{"compound": "reaction MoO2(acac)2(g) + 1/6 O3(g) → Mo(s) + 7/2 CH3CHO(g) + 3 CO(g)", "system": "acac: acetylacetonate", "method": "RPBE//rev-vdW-DF2", "remark": "this method missed its lab check, putting depositions too far uphill", "electronic reaction energy ΔEr [eV]": 3.93, "reaction Gibbs energy at 200 °C with all gaseous species at partial pressures of 1 bar [eV]": -0.78, "reaction Gibbs energy at 300 °C with all gaseous species at partial pressures of 1 bar [eV]": -1.67, "reaction Gibbs energy at 400 °C with all gaseous species at partial pressures of 1 bar [eV]": -2.54}